Simulation summary

- (101) face of alpha-cristobalite SiO<sub>2</sub> carrying 4.9 hydroxyls per square nanometre as single silanols, C atom (in C4H12NSi; bonded to 3 H and N; one of 2 alike) of the adsorbed product of the step O-H* + SiMe2(NMe2)2 → O-SiMe2(NMe2)* + HNMe2, θ = 0.61 nm⁻²: PBEsol ΔSCF on r²SCAN+rVV10 geometries (remark: not checked against measurements; the product may have lower forms) carbon 1s core-level shift (CLS) vs. the C atom with 3 H and one N as nearest neighbours in the free SiMe2(NMe2)2 molecule 0.19 eV